Computed values

Compound; Symmetry; Theory; Result
Gd2MoO6; I-42m; DFT (r2SCAN); "Pugh ratio (K/G) 4.71; P-wave velocity VP 5.05 km s⁻¹; speed of sound (transverse waves) 2.05 km s⁻¹; mean sound velocity vm 2.33 km s⁻¹; θD 282 K; minimal lattice thermal conductivity (k_min) 0.85 W m⁻¹ K⁻¹"
Li2Cu2NpTe4; #12; r²SCAN+rVV10; "principal component of the electric field gradient at the lithium site 0.08 ×10²¹ V/m²; Li-site field-gradient asymmetry parameter 0.01; Li quadrupolar coupling magnitude 0.076 MHz; max. NQR freq. (Li) 0.038 MHz; principal component of the electric field gradient at the copper site -0.67 ×10²¹ V/m²; Cu-site field-gradient asymmetry parameter 0.94"